First-principles data

Q: What does RPBE give for an additional atom of phosphorus in cubic CoSi2 (space group #225) (kick-out configuration on an Co site) (remark: not checked against measurements; a host atom left its site as it relaxed; probably only metastable against splitting into two defects)?
A: The relative formation energy of P (most stable site = 0) under extreme Co-rich conditions, at which a native defect forms at no energy cost is 1.18 eV, the relative formation energy of P (most stable site = 0) under extreme Si-rich conditions, at which a native defect forms at no energy cost is 1.11 eV and the ΔE_f relative to the most stable P site (midpoint chemical potentials) is 0.95 eV.